compound	space group	system	method	lowest optical phonon at the zone centre (negative if imaginary) [cm⁻¹]
wurtzite InAs	P63mc	-	rSCAN	42.72
Al2NP	P3m1	at 20 GPa	PBE	27.45
Mo4Se5Te3	No. 6	-0.5% biaxial strain parallel to (001)	r2SCAN+D3(BJ)-ATM	22.20
VS2	-	sheet, +0.75% uniaxial strain in its plane, at right angles to a shortest lattice vector	r²SCAN	204.9
Ta3Fe3S8	No. 166	-	MACE-MPA-0 (machine-learned potential)	-150.3
ilmenite sodium metaantimonate	-	+2.4% biaxial strain parallel to (0001)	PET-OMAD-S (machine-learned potential)	142.1
B6P (boron subphosphide)	No. 166	1.5 GPa	r²SCAN	343.7
AgH4YO4	No. 10	-	MACE-MPA-0+D3(BJ) (machine-learned potential)	-96.28